Simulation summary

When cleavage fracture on a (111) plane decorated with Al_Cu substitutional defects in copper (#225) (Γ_Al = 9.04 nm⁻² (1 per 2 primitive 2D cells), cell charge q = 0, cleaved between atomic planes spaced by 2.06 Å) is calculated with RPBE on rescaled r²SCAN geometries (remark: the same calculation in r2SCAN missed its lab check), the change in the relaxed work of separation per Al atom (its segregation energy from the crystal to the new surface, negative if it embrittles) is -0.14 eV and the relative change in the relaxed work of separation (from the pure crystal's) is -8.7 %.
We ran r²SCAN on rescaled PBEsol geometries on cleavage fracture on a (100) plane decorated with Al_Fe substitutional defects in elemental iron (#229) (Γ_Al = 3.22 nm⁻² (1 per 4 primitive 2D cells), cell charge q = 0, cleaved between atomic planes spaced by 1.39 Å) (remark: the same calculation in PBEsol missed its lab check) and found that its change in the relaxed work of separation per Al atom (its segregation energy from the crystal to the new surface, negative if it embrittles) is -0.40 eV and its relative change in the relaxed work of separation (from the pure crystal's) is -4.1 %.